Simulation summary

bare tungsten(110), reaction MoCp2H2 → MoH(C5H5)2* + H* (MoCp2H2 = bis(cyclopentadienyl)dihydridomolybdenum) at a full inhibitor layer of butanethiol (bound by BuSH → C4H9* + S* + ½ H2; 2.7 per nm²), less one molecule per cell,, simulation cell cross-section 1.48 nm² by optB88-vdW//r2SCAN+rVV10 (remark: not checked against measurements; the inhibitors move aside, over an unknown barrier) -> E(adsorbed products) − E(separated reactants) -2.91 eV